First-principles data

According to MACE-MPA-0 (machine-learned potential), CoNi2Pt3Al6 (Pm) has a bulk modulus B of 186 GPa.
According to DFT (r2SCAN), Rb2UF6 (P-62m) has a bulk modulus B of 50 GPa.
According to DFT (r2SCAN), tetragonal MnCu₂Ga (P4/mmm, tetragonal) (remark: not the ground state) has a bulk modulus B of 118 GPa.
At the PET-OMat-S (machine-learned potential) level, HfZr4N4 (I4/m) shows a bulk modulus B of 205 GPa.
At the DFT (r2SCAN) level, tetragonal TaAgGa₂ (P4/mmm, tetragonal) (at the lattice parameters of TaCuGa₂) shows a bulk modulus B of 228 GPa.
At the vdW-DF3-opt1 level, cubic Sc₂IrCu (Fm3̄m, cubic) shows a bulk modulus B of 138 GPa.
At the EAM (force field) level, cubic CoAu₇ (Fm3̄m, cubic) (remark: not the ground state) shows a bulk modulus B of 175 GPa.
According to DFT (r2SCAN), tetragonal Pt₅AlGe (P4/mmm, tetragonal) has a bulk modulus B of 222 GPa.
According to PET-OMat-S (machine-learned potential), monoclinic TaTiSn₂Se₈ (C2/m, monoclinic) has a bulk modulus B of 30 GPa.
According to DFT (PBEsol), tetragonal YCo₂Al₂ (I4/mmm, tetragonal) has a bulk modulus B of 126 GPa.
At the DFT (PBEsol) level, tetragonal YZrN₂ (P4/mmm, tetragonal) shows a bulk modulus B of 218 GPa.
At the hybrid DFT (HSE06) level, rhombohedral KIrTe₂ (R3̄m, rhombohedral) shows a bulk modulus B of 49 GPa.
According to DFT (r2SCAN), monoclinic Hf₂NiSi₂ (C2/m, monoclinic) has a bulk modulus B of 175 GPa.
According to DFT (PBEsol), orthorhombic Au₂Ag₃NiIn₂ (Amm2, orthorhombic) has a bulk modulus B of 128 GPa.
According to DFT (LDA), orthorhombic SnBrI (Pnma, orthorhombic) has a bulk modulus B of 20 GPa.
According to DFT (r2SCAN), Mg2GeS4 (P-3m1) has a bulk modulus B of 57 GPa.
According to rVV10, TiWS3Se (R3m) has a bulk modulus B of 52 GPa.
At the DFT (r2SCAN) level, tetragonal Y₂AsBi (P4/mmm, tetragonal) shows a bulk modulus B of 68 GPa.
At the PET-OMat-S (machine-learned potential) level, NiCu2Sn4 (C2/m) shows a bulk modulus B of 79 GPa.
According to PET-OMat-S+D3(BJ) (machine-learned potential), trigonal Mg₄Zn₂S₃Te₃ (P3m1, trigonal) (at the lattice parameters of Cd₄Zn₂S₃Te₃) has a bulk modulus B of 38 GPa.
According to SevenNet-0 (machine-learned potential), orthorhombic VMoRh₁₀ (Imm2, orthorhombic) has a bulk modulus B of 250 GPa.
According to rev-vdW-DF2, orthorhombic scandium oxyiodide (Pmmn, orthorhombic) has a bulk modulus B of 36 GPa.
At the HSE03 level, tetragonal LaCoZn₆ (P4/mmm, tetragonal) (remark: not the ground state) shows a bulk modulus B of 66 GPa.
According to SevenNet-0 (machine-learned potential), trigonal Mn₅NiCu₄ (P3m1, trigonal) (remark: not the ground state) has a bulk modulus B of 165 GPa.
At the DFT (PBEsol) level, NaLiZnS2 (Cm) (on the lattice of NaLiMnS2) shows a bulk modulus B of 42 GPa.
According to PET-OMAD-S+D3(BJ) (machine-learned potential), In3Ga2P4As (I-4m2) has a bulk modulus B of 73 GPa.
According to MACE-MPA-0 (machine-learned potential), orthorhombic Ba₂CdO₃ (Pnma, orthorhombic) has a bulk modulus B of 70 GPa.
According to MACE-MPA-0 (machine-learned potential), Hf7Rh6 (R-3m) has a bulk modulus B of 154 GPa.
According to DFT (PBEsol), orthorhombic Cu₄Zn₃ (Immm, orthorhombic) has a bulk modulus B of 141 GPa.
According to DFT (PBEsol), orthorhombic Sr₂ZnPAs (Cmc2₁, orthorhombic) has a bulk modulus B of 50 GPa.
At the DFT (PBEsol) level, InGaSe2 (P4/mmm) shows a bulk modulus B of 61 GPa.
At the SevenNet-0+D3(BJ) (machine-learned potential) level, Ga5AsSb4 (I-4) (on the lattice of In5AsSb4) shows a bulk modulus B of 13 GPa.